Simulation summary

According to HSE06 hybrid DFT, Hf<sub>6</sub>Mo<sub>2</sub>WPd<sub>3</sub> (Cmmm) has a formation energy of -0.45 eV atom⁻¹.
At the r2SCAN+D3(BJ)-ATM level, Nb6Cu3Ag (Amm2) shows a formation energy of 0.08 eV atom⁻¹.
According to mBEEF, Sr<sub>2</sub>RuCuSi<sub>2</sub> (P-4m2) (remark: doubtful: it includes the strain energy of another functional's geometry) has a formation energy of -0.36 eV atom⁻¹.
At the DFT (PBEsol) level, Zr<sub>4</sub>Bi<sub>3</sub>AsSe<sub>4</sub> (Cm) shows a formation energy of -0.89 eV atom⁻¹.
According to optB88-vdW, Pt2IrAg (Pmmm) has a formation energy of 0.14 eV atom⁻¹.
According to DFT (PBEsol), Cd<sub>2</sub>Br<sub>3</sub>Cl<sub>3</sub> (C2) has a formation energy of -0.80 eV atom⁻¹.
At the DFT (PBEsol) level, ZrPtNi<sub>4</sub> (F-43m) shows a formation energy of -0.52 eV atom⁻¹.
At the vdW-DF3-opt2 level, Ba<sub>4</sub>N<sub>2</sub>HBr (R-3m) (remark: doubtful: it includes the strain energy of another functional's geometry) shows a formation energy of -1.08 eV atom⁻¹.